DFT results

compound; system; functional; remark; result
monoclinic HfO2; complex formed by a Li interstitial defect and C on the O site, charge 0, spin 1/2, on the O site with 4 Hf at a mean 2.20 Å, about C1 symmetry, nucleus: O with 4 Hf at 2.16 to 2.28 Å, 2.64 Å from the atom with the most spin; DFT-HSE06; -; "isotropic ¹⁷O hyperfine coupling a -11.8 MHz; axial ¹⁷O hyperfine coupling b (A∥ = a + 2b) -5.36 MHz; net spin on the atom (in its Voronoi cell) 0.032 electrons; net s spin on the atom (in its PAW sphere) 0.002 electrons; net p spin on the atom (in its PAW sphere) 0.024 electrons"
monoclinic ZrO2; Sc on the Zr site, charge 0, spin 1/2, about C1 symmetry, nucleus: O with 3 Zr at 2.05 to 2.21 Å, 2.7 Å from the atom with the most spin; r2SCAN on HSE06 geometries; "a lower, rearranged state exists; in a test radical the isotropic part was over 25% off the all-electron value"; "isotropic ¹⁷O hyperfine coupling a -14.2 MHz; axial ¹⁷O hyperfine coupling b (A∥ = a + 2b) -12.5 MHz"